Simulation summary

We ran r²SCAN, of the electrons alone, at long wavelengths on Ba2YNbO6 in Fm-3m and found that its n is 2.100 and its birefringence Δn is 0.000.

We ran r²SCAN, of the electrons alone, at long wavelengths on the strontium calcium silicide SrCaSi in Pnma and found that its n is 3.490 and its birefringence Δn is 0.047.

When the thallium protactinium oxide TlPaO₄ in P4/nbm is calculated with r²SCAN, of the electrons alone, at long wavelengths, the n is 2.479 and the birefringence Δn is 0.034.

When lanthanum(III) tungstate (La₂W₃O₁₂) in Pbcn is calculated with r²SCAN, of the electrons alone, at long wavelengths, the n is 1.612 and the birefringence Δn is 0.019.

We ran r²SCAN, of the electrons alone, at long wavelengths on La3ONS2 in C2/m and found that its n is 2.365 and its birefringence Δn is 0.041.

When hexagonal lithium iodide is calculated with r²SCAN, of the electrons alone, at long wavelengths, the n is 1.738 and the birefringence Δn is 0.009. Experiment gives LiI (NaCl type, Fm-3m) a refractive index of 1.955 (at 589 nm, 291 K).

We ran r²SCAN, of the electrons alone, at long wavelengths on NaSnP in P63mc and found that its n is 2.982 and its birefringence Δn is 0.702.

When the cesium yttrium oxide CsYO₂ in P6₃/mmc is calculated with r²SCAN, of the electrons alone, at long wavelengths, the n is 1.953 and the birefringence Δn is 0.043.

We ran r²SCAN, of the electrons alone, at long wavelengths on rubidium hexafluoroplumbate (Rb₂PbF₆) in P6₃mc and found that its n is 1.482 and its birefringence Δn is 0.018.

We ran r²SCAN, of the electrons alone, at long wavelengths on the strontium calcium fluoride Sr₂CaF₆ in Immm and found that its n is 1.474 and its birefringence Δn is 0.001.

When the calcium titanium nitride CaTiN₂ in P4/nmm is calculated with r²SCAN, of the electrons alone, at long wavelengths, the n is 2.717 and the birefringence Δn is 0.130.

When Ra2SmTaO6 in Fm-3m is calculated with r²SCAN, of the electrons alone, at long wavelengths, the n is 2.084 and the birefringence Δn is 0.000.